{"compound": "BaFeSi4O10", "space_group": "P4/nmm, No. 129", "method": "r²SCAN+U", "electron occupation of the 2p subshell per oxygen atom": 5.2, "VBM-referenced center of mass of the occupied O 2p partial DOS [eV]": -4.50}
{"compound": "TmAuSn", "space_group": "F-43m, No. 216", "method": "r2SCAN", "electron occupation of the 5d subshell per thulium atom": 2.2, "VBM-referenced center of mass of the occupied Tm 5d partial DOS [eV]": -3.05, "electron occupation of the 5d subshell per gold atom": 9.5, "VBM-referenced center of mass of the occupied Au 5d partial DOS [eV]": -5.76, "electron occupation of the 5s subshell per tin atom": 1.4, "VBM-referenced center of mass of the occupied Sn 5s partial DOS [eV]": -7.90}
{"compound": "Ti8GaSi2", "space_group": "C2/m", "method": "r2SCAN", "electron occupation of the 3d subshell per titanium atom": 3.0, "DOS-weighted average of E − E_F over occupied Ti 3d states [eV]": -1.41, "electron occupation of the 4s subshell per gallium atom": 1.2, "DOS-weighted average of E − E_F over occupied Ga 4s states [eV]": -6.84, "electron occupation of the 4p subshell per gallium atom": 2.8, "DOS-weighted average of E − E_F over occupied Ga 4p states [eV]": -2.38}
{"compound": "CuCoRhF6", "space_group": "Pc, No. 7", "method": "r²SCAN+U", "electron occupation of the 3d subshell per copper atom": 9.4, "DOS-weighted average of E − E_F over occupied Cu 3d states [eV]": -1.74, "electron occupation of the 3d subshell per cobalt atom": 7.1, "DOS-weighted average of E − E_F over occupied Co 3d states [eV]": -4.31, "electron occupation of the 4d subshell per rhodium atom": 7.3, "DOS-weighted average of E − E_F over occupied Rh 4d states [eV]": -2.45}
{"compound": "Ra2PCl", "space_group": "R-3m", "method": "r²SCAN+rVV10", "electron occupation of the 3p subshell per phosphorus atom": 5.0, "VBM-referenced center of mass of the occupied P 3p partial DOS [eV]": -0.34, "electron occupation of the 3p subshell per chlorine atom": 5.8, "VBM-referenced center of mass of the occupied Cl 3p partial DOS [eV]": -4.56}
{"compound": "Ca2ScZrSb4", "space_group": "P2/m", "method": "r²SCAN+rVV10", "electron occupation of the 3d subshell per scandium atom": 1.8, "DOS-weighted average of E − E_F over occupied Sc 3d states [eV]": -1.52, "electron occupation of the 4d subshell per zirconium atom": 2.8, "DOS-weighted average of E − E_F over occupied Zr 4d states [eV]": -2.06, "electron occupation of the 5s subshell per antimony atom": 1.7, "DOS-weighted average of E − E_F over occupied Sb 5s states [eV]": -8.67}
{"compound": "CsTlZnF4", "space_group": "P2_1/m, No. 11", "method": "r2SCAN", "electron occupation of the 3d subshell per zinc atom": 9.9, "VBM-referenced center of mass of the occupied Zn 3d partial DOS [eV]": -3.68, "electron occupation of the 2p subshell per fluorine atom": 5.7, "VBM-referenced center of mass of the occupied F 2p partial DOS [eV]": -2.50}
{"compound": "YZrPb", "space_group": "P4/nmm, No. 129", "method": "r2SCAN", "electron occupation of the 4d subshell per yttrium atom": 1.9, "DOS-weighted average of E − E_F over occupied Y 4d states [eV]": -1.81, "electron occupation of the 4d subshell per zirconium atom": 3.1, "DOS-weighted average of E − E_F over occupied Zr 4d states [eV]": -1.28, "electron occupation of the 6s subshell per lead atom": 1.4, "DOS-weighted average of E − E_F over occupied Pb 6s states [eV]": -9.05}
{"compound": "LaScIr", "space_group": "P4/nmm", "method": "r2SCAN", "electron occupation of the 5d subshell per lanthanum atom": 2.4, "DOS-weighted average of E − E_F over occupied La 5d states [eV]": -1.98, "electron occupation of the 4f subshell per lanthanum atom": 0.2, "DOS-weighted average of E − E_F over occupied La 4f states [eV]": -2.30, "electron occupation of the 3d subshell per scandium atom": 1.8, "DOS-weighted average of E − E_F over occupied Sc 3d states [eV]": -2.08}
{"compound": "Ba2Fe2OS2F2", "space_group": "I4/mmm, No. 139", "method": "r2SCAN", "electron occupation of the 3p subshell per sulfur atom": 5.1, "VBM-referenced center of mass of the occupied S 3p partial DOS [eV]": -3.06, "electron occupation of the 2p subshell per fluorine atom": 5.7, "VBM-referenced center of mass of the occupied F 2p partial DOS [eV]": -5.29}
{"compound": "Y2MgIr2", "space_group": "Immm", "method": "r2SCAN", "electron occupation of the 4d subshell per yttrium atom": 2.1, "DOS-weighted average of E − E_F over occupied Y 4d states [eV]": -2.59, "electron occupation of the 5d subshell per iridium atom": 8.3, "DOS-weighted average of E − E_F over occupied Ir 5d states [eV]": -2.57}
{"compound": "C8H10F3N3O4", "space_group": "P1, No. 1", "method": "r²SCAN+rVV10", "electron occupation of the 2p subshell per carbon atom": 2.3, "VBM-referenced center of mass of the occupied C 2p partial DOS [eV]": -5.78, "electron occupation of the 1s subshell per hydrogen atom": 0.6, "VBM-referenced center of mass of the occupied H 1s partial DOS [eV]": -6.82, "electron occupation of the 2p subshell per oxygen atom": 4.7, "VBM-referenced center of mass of the occupied O 2p partial DOS [eV]": -2.85}
{"compound": "Mg(XeF2)2(AsF6)2", "space_group": "Pbam", "method": "r²SCAN+rVV10", "electron occupation of the 2p subshell per fluorine atom": 5.6, "VBM-referenced center of mass of the occupied F 2p partial DOS [eV]": -2.85}
{"compound": "Hg2SbBr", "space_group": "Pmma, No. 51", "method": "r²SCAN+rVV10", "electron occupation of the 5d subshell per mercury atom": 9.9, "VBM-referenced center of mass of the occupied Hg 5d partial DOS [eV]": -6.40, "electron occupation of the 5s subshell per antimony atom": 1.8, "VBM-referenced center of mass of the occupied Sb 5s partial DOS [eV]": -8.89, "electron occupation of the 5p subshell per antimony atom": 4.0, "VBM-referenced center of mass of the occupied Sb 5p partial DOS [eV]": -1.89}
{"compound": "Ni3TeO6", "space_group": "R3, No. 146", "method": "r²SCAN+U", "electron occupation of the 3d subshell per nickel atom": 8.2, "VBM-referenced center of mass of the occupied Ni 3d partial DOS [eV]": -2.57, "electron occupation of the 5s subshell per tellurium atom": 0.7, "VBM-referenced center of mass of the occupied Te 5s partial DOS [eV]": -10.07, "electron occupation of the 5p subshell per tellurium atom": 1.2, "VBM-referenced center of mass of the occupied Te 5p partial DOS [eV]": -6.04}
{"compound": "Ca2PdPt", "space_group": "Fm-3m, No. 225", "method": "r2SCAN", "electron occupation of the 4d subshell per palladium atom": 9.7, "DOS-weighted average of E − E_F over occupied Pd 4d states [eV]": -2.56, "electron occupation of the 5d subshell per platinum atom": 9.5, "DOS-weighted average of E − E_F over occupied Pt 5d states [eV]": -2.73}
{"compound": "C21H14O2Se", "space_group": "P1", "method": "r²SCAN+rVV10", "electron occupation of the 4p subshell per selenium atom": 3.8, "VBM-referenced center of mass of the occupied Se 4p partial DOS [eV]": -2.50}
{"compound": "La2SbO5F", "space_group": "P2_1/c, No. 14", "method": "r2SCAN", "electron occupation of the 5p subshell per antimony atom": 1.1, "VBM-referenced center of mass of the occupied Sb 5p partial DOS [eV]": -4.01, "electron occupation of the 2p subshell per oxygen atom": 4.9, "VBM-referenced center of mass of the occupied O 2p partial DOS [eV]": -1.68, "electron occupation of the 2p subshell per fluorine atom": 5.5, "VBM-referenced center of mass of the occupied F 2p partial DOS [eV]": -3.61}
{"compound": "CsCrGe2Cl8", "space_group": "P-3, No. 147", "method": "r²SCAN+U+rVV10", "electron occupation of the 4p subshell per germanium atom": 1.5, "electron occupation of the 3p subshell per chlorine atom": 5.4, "VBM-referenced center of mass of the occupied Cl 3p partial DOS [eV]": -2.41}
{"compound": "ThNi4Cd", "space_group": "F-43m, No. 216", "method": "r2SCAN", "electron occupation of the 4d subshell per cadmium atom": 9.9, "DOS-weighted average of E − E_F over occupied Cd 4d states [eV]": -9.37}
{"compound": "InTeAt", "space_group": "P21/c", "method": "r²SCAN+rVV10", "electron occupation of the 5s subshell per indium atom": 1.1, "VBM-referenced center of mass of the occupied In 5s partial DOS [eV]": -5.44, "electron occupation of the 5p subshell per indium atom": 1.7, "electron occupation of the 5s subshell per tellurium atom": 1.7, "VBM-referenced center of mass of the occupied Te 5s partial DOS [eV]": -10.56, "electron occupation of the 5p subshell per tellurium atom": 4.2}
{"compound": "BaIr2Zn2B", "space_group": "P4/mmm", "method": "r2SCAN", "electron occupation of the 2p subshell per boron atom": 2.7, "DOS-weighted average of E − E_F over occupied B 2p states [eV]": -4.47}
{"compound": "Ti2Ni2Ir2ZnAl", "space_group": "P-4m2, No. 115", "method": "r2SCAN", "electron occupation of the 3d subshell per titanium atom": 2.9, "DOS-weighted average of E − E_F over occupied Ti 3d states [eV]": -2.78, "electron occupation of the 3d subshell per nickel atom": 8.9, "DOS-weighted average of E − E_F over occupied Ni 3d states [eV]": -2.30, "electron occupation of the 5d subshell per iridium atom": 8.1, "DOS-weighted average of E − E_F over occupied Ir 5d states [eV]": -3.53}
{"compound": "Rb2U2PuTe6", "space_group": "C2/m, No. 12", "method": "r²SCAN+rVV10", "electron occupation of the 5f subshell per plutonium atom": 5.3, "VBM-referenced center of mass of the occupied Pu 5f partial DOS [eV]": -1.13, "electron occupation of the 5s subshell per tellurium atom": 1.7, "VBM-referenced center of mass of the occupied Te 5s partial DOS [eV]": -10.65, "electron occupation of the 5p subshell per tellurium atom": 4.5, "VBM-referenced center of mass of the occupied Te 5p partial DOS [eV]": -2.28}
{"compound": "MgCoIn", "space_group": "Pmmm, No. 47", "method": "r2SCAN", "electron occupation of the 3d subshell per cobalt atom": 8.0, "DOS-weighted average of E − E_F over occupied Co 3d states [eV]": -1.45, "electron occupation of the 5s subshell per indium atom": 1.3, "DOS-weighted average of E − E_F over occupied In 5s states [eV]": -5.69, "electron occupation of the 5p subshell per indium atom": 2.6, "DOS-weighted average of E − E_F over occupied In 5p states [eV]": -2.73}
{"compound": "KTlO", "space_group": "C2/m", "method": "r2SCAN", "electron occupation of the 3p subshell per potassium atom": 5.9, "VBM-referenced center of mass of the occupied K 3p partial DOS [eV]": -13.71, "electron occupation of the 6s subshell per thallium atom": 1.5, "VBM-referenced center of mass of the occupied Tl 6s partial DOS [eV]": -4.52, "electron occupation of the 6p subshell per thallium atom": 1.0, "VBM-referenced center of mass of the occupied Tl 6p partial DOS [eV]": -1.79}
{"compound": "La6Au3N", "space_group": "P2_1/c, No. 14", "method": "r2SCAN", "electron occupation of the 2p subshell per nitrogen atom": 3.9, "DOS-weighted average of E − E_F over occupied N 2p states [eV]": -3.20}
{"compound": "SrSn2", "space_group": "Fd-3m, No. 227", "method": "r2SCAN", "electron occupation of the 5s subshell per tin atom": 1.6, "DOS-weighted average of E − E_F over occupied Sn 5s states [eV]": -6.94, "electron occupation of the 5p subshell per tin atom": 2.9, "DOS-weighted average of E − E_F over occupied Sn 5p states [eV]": -2.90}
{"compound": "In2Se3", "space_group": "I4_1md, No. 109", "method": "r²SCAN+rVV10", "electron occupation of the 5s subshell per indium atom": 1.0, "VBM-referenced center of mass of the occupied In 5s partial DOS [eV]": -5.58, "electron occupation of the 5p subshell per indium atom": 1.6, "electron occupation of the 4p subshell per selenium atom": 4.5, "VBM-referenced center of mass of the occupied Se 4p partial DOS [eV]": -1.92}
{"compound": "BaPt3", "space_group": "R-3m, No. 166", "method": "r2SCAN", "electron occupation of the 5p subshell per barium atom": 6.0, "DOS-weighted average of E − E_F over occupied Ba 5p states [eV]": -13.59, "electron occupation of the 5d subshell per platinum atom": 9.1, "DOS-weighted average of E − E_F over occupied Pt 5d states [eV]": -3.04}
{"compound": "VF4", "space_group": "Pmna", "method": "r²SCAN+U+rVV10", "electron occupation of the 3d subshell per vanadium atom": 2.7, "VBM-referenced center of mass of the occupied V 3d partial DOS [eV]": -3.66, "electron occupation of the 2p subshell per fluorine atom": 5.5, "VBM-referenced center of mass of the occupied F 2p partial DOS [eV]": -3.79}
{"compound": "La6PtAs2S3", "space_group": "C2/m, No. 12", "method": "r²SCAN+rVV10", "electron occupation of the 5d subshell per lanthanum atom": 2.0, "electron occupation of the 4f subshell per lanthanum atom": 0.2, "DOS-weighted average of E − E_F over occupied La 4f states [eV]": -2.58, "electron occupation of the 5d subshell per platinum atom": 8.9, "DOS-weighted average of E − E_F over occupied Pt 5d states [eV]": -3.56, "electron occupation of the 4s subshell per arsenic atom": 1.4}